DFT results

B2GP-PLYP-D3(BJ)//ωB97X-D3(BJ) gives the gas-phase dissociative electron attachment e⁻ + AlCpCl2 → AlCl2⁻ + Cp (remark: not checked against measurements) a thermochemical threshold energy at 0 K of 1.16 eV.

B2GP-PLYP-D3(BJ)//ωB97X-D3(BJ) gives electron-attachment-induced CO loss from gas-phase RuBr2(CO)2 giving RuBr2(CO)⁻ (remark: not checked against measurements) a thermochemical threshold energy at 0 K of -1.46 eV.

B2GP-PLYP-D3(BJ)//ωB97X-D3(BJ) gives the gas-phase dissociative ionization e⁻ + Mo(O)MeCl → Mo(O)Me⁺ + Cl + 2 e⁻ (remark: not checked against measurements) a thermochemical threshold energy at 0 K of 12.13 eV.

CCSD(T)//ωB97X-D3(BJ) predicts that the gas-phase dissociative ionization e⁻ + InMe(OEt) → InMe + OEt⁺ (rearranged) + 2 e⁻ (remark: not checked against measurements) has a thermochemical threshold energy at 0 K of 8.17 eV.

ωB97M-V//ωB97X-D3(BJ) gives the gas-phase dissociative electron attachment e⁻ + Co(allyl)(CO) → Co(allyl)⁻ + CO (remark: not checked against measurements; a ground state's spin is unsure) a thermochemical threshold energy at 0 K of 1.04 eV.

PBE0-D3(BJ)//ωB97X-D3(BJ) gives the gas-phase ion-pair formation e⁻ + RhCl3 → RhCl2⁺ + Cl⁻ + e⁻ (remark: not checked against measurements; a ground state's spin is unsure) a thermochemical threshold energy at 0 K of 8.48 eV.

PBE0-D3(BJ)//ωB97X-D3(BJ) gives the gas-phase ion-pair formation e⁻ + TaH2F3 → TaH2F2⁺ + F⁻ + e⁻ (remark: not checked against measurements) a thermochemical threshold energy at 0 K of 10.51 eV.

CCSD(T)//ωB97X-D3(BJ) predicts that the gas-phase dissociative ionization e⁻ + BH2(NEt2) → BH2 + NEt2⁺ (rearranged) + 2 e⁻ (remark: not checked against measurements) has a thermochemical threshold energy at 0 K of 10.74 eV.

B2GP-PLYP-D3(BJ)//ωB97X-D3(BJ) predicts that the gas-phase dissociative ionization e⁻ + CF2ClI → CF2Cl⁺ + I + 2 e⁻ (remark: this method's mean absolute error is over its lab check's limit) has a thermochemical threshold energy at 0 K of 10.50 eV.

ωB97M-V//ωB97X-D3(BJ) gives the gas-phase ion-pair formation e⁻ + IrCp(CO)(PMe3) → IrCp(CO)⁻ + PMe3⁺ + e⁻ (remark: not checked against measurements) a thermochemical threshold energy at 0 K of 9.35 eV.

r2SCAN-D4//ωB97X-D3(BJ) gives non-resonant production of the Ti⁺/H⁻ ion pair by electron impact on gaseous TiH (remark: not checked against measurements) a thermochemical threshold energy at 0 K of 8.42 eV.

B2GP-PLYP-D3(BJ)//ωB97X-D3(BJ) predicts that the dissociative attachment process e + RuCl(CO)3 → Cl + Ru(CO)3⁻ in the gas phase (remark: not checked against measurements) has a thermochemical threshold energy at 0 K of 1.25 eV.

r2SCAN-D4//ωB97X-D3(BJ) predicts that dissociative electron capture by Sc(SH)2 in the gas phase giving Sc(SH) + SH⁻ (remark: not checked against measurements; a ground state's spin is unsure) has a thermochemical threshold energy at 0 K of 1.64 eV.

ωB97M-V//ωB97X-D3(BJ) predicts that the gas-phase dissociative electron attachment e⁻ + YBr2 → YBr + Br⁻ (remark: not checked against measurements) has a thermochemical threshold energy at 0 K of 0.94 eV.

B2GP-PLYP-D3(BJ)//ωB97X-D3(BJ) gives the gas-phase ion-pair formation e⁻ + GeMe3(NCO) → GeMe2(NCO)⁺ + CH3⁻ + e⁻ (remark: not checked against measurements) a thermochemical threshold energy at 0 K of 10.23 eV.

CCSD(T)//ωB97X-D3(BJ) predicts that the gas-phase dissociative ionization e⁻ + AlH2(SMe) → AlH(SMe)⁺ + H + 2 e⁻ (remark: not checked against measurements) has a thermochemical threshold energy at 0 K of 10.49 eV.

r2SCAN-D4//ωB97X-D3(BJ) predicts that electron-attachment-induced CF3 loss from gas-phase W(CF3)Cl5 giving WCl5⁻ (remark: not checked against measurements) has a thermochemical threshold energy at 0 K of -2.12 eV.

CCSD(T)//ωB97X-D3(BJ) predicts that the gas-phase dissociative ionization e⁻ + BHMe2 → BHMe + CH3⁺ + 2 e⁻ (remark: not checked against measurements) has a thermochemical threshold energy at 0 K of 14.23 eV.

r2SCAN-D4//ωB97X-D3(BJ) gives the gas-phase dissociative ionization e⁻ + WO2I2 → WO2I + I⁺ + 2 e⁻ (remark: not checked against measurements; includes a large, rough spin-orbit shift) a thermochemical threshold energy at 0 K of 13.72 eV.

ωB97M-V//ωB97X-D3(BJ) gives the gas-phase ion-pair formation e⁻ + GeMe2Cl2 → GeMeCl2⁻ + CH3⁺ + e⁻ (remark: not checked against measurements) a thermochemical threshold energy at 0 K of 10.19 eV.

r2SCAN-D4//ωB97X-D3(BJ) gives the gas-phase EI fragmentation HfOBr2 + e⁻ → [HfBr2]⁺ + O + 2e⁻ (remark: not checked against measurements) a thermochemical threshold energy at 0 K of 14.75 eV.

r2SCAN-D4//ωB97X-D3(BJ) predicts that non-resonant production of the Ta⁺/Cl⁻ ion pair by electron impact on gaseous TaCl (remark: not checked against measurements; includes a large, rough spin-orbit shift; a ground state's spin is unsure; an atom's spin-orbit lowering may be too small) has a thermochemical threshold energy at 0 K of 8.12 eV.

r2SCAN-D4//ωB97X-D3(BJ) gives dissociative ionization of gaseous ReO3(OH) by electron impact to give ReO3 + OH⁺ + 2 e⁻ (remark: not checked against measurements) a thermochemical threshold energy at 0 K of 17.71 eV.

CCSD(T)//ωB97X-D3(BJ) predicts that the gas-phase dissociative electron attachment e⁻ + GaHMe → GaH⁻ + CH3 (remark: not checked against measurements) has a thermochemical threshold energy at 0 K of 1.31 eV.

PBE0-D3(BJ)//ωB97X-D3(BJ) gives dissociative electron attachment to gas-phase BHCl2 yielding H⁻ and BCl2 (remark: not checked against measurements) a thermochemical threshold energy at 0 K of 3.69 eV.

ωB97M-V//ωB97X-D3(BJ) predicts that the gas-phase dissociative electron attachment e⁻ + Y(tBu)Cl2 → YCl2⁻ + tBu (remark: not checked against measurements) has a thermochemical threshold energy at 0 K of 0.96 eV.

B2GP-PLYP-D3(BJ)//ωB97X-D3(BJ) predicts that the gas-phase dissociative ionization e⁻ + CrO2(OH) → CrO2⁺ + OH + 2 e⁻ (remark: not checked against measurements; the double hybrid and the other functionals disagree; spin-contaminated) has a thermochemical threshold energy at 0 K of 11.36 eV.

B2GP-PLYP-D3(BJ)//ωB97X-D3(BJ) gives dissociative electron attachment to gas-phase SnF2Br yielding Br⁻ and SnF2 (remark: not checked against measurements) a thermochemical threshold energy at 0 K of -2.22 eV.

B2GP-PLYP-D3(BJ)//ωB97X-D3(BJ) gives the gas-phase ion-pair formation e⁻ + HfCl3(NHMe) → HfCl2(NHMe)⁺ + Cl⁻ + e⁻ (remark: not checked against measurements) a thermochemical threshold energy at 0 K of 8.71 eV.

CCSD(T)//ωB97X-D3(BJ) predicts that Br⁺ fragment ion production via e⁻ + PClBr2 → PClBr + Br⁺ + 2e⁻ in the gas phase (remark: not checked against measurements) has a thermochemical threshold energy at 0 K of 14.21 eV.

PBE0-D3(BJ)//ωB97X-D3(BJ) gives the gas-phase dissociative ionization e⁻ + AlMe2Ph → AlMe2 + Ph⁺ + 2 e⁻ (remark: not checked against measurements) a thermochemical threshold energy at 0 K of 12.09 eV.

r2SCAN-D4//ωB97X-D3(BJ) gives the gas-phase dissociative ionization e⁻ + Al(vinyl)3 → Al(vinyl)2⁺ + C2H3 + 2 e⁻ (remark: not checked against measurements) a thermochemical threshold energy at 0 K of 10.02 eV.